Computed values

According to r²SCAN, orthorhombic LiTa2Se4 [Pmma] has a volume per atom of 20.4 Å³ per atom.
According to r2SCAN+rVV10, rhombohedral Ru2TeS3 [R3] has a volume per atom of 16.6 Å³ per atom.
At the r2SCAN+U level, Mn2Ti3SnO12 [Cmmm] shows a volume per atom of 10.3 Å³ per atom.
At the r²SCAN level, trigonal Y2CF2 [P-3m1] shows a volume per atom of 14.7 Å³ per atom.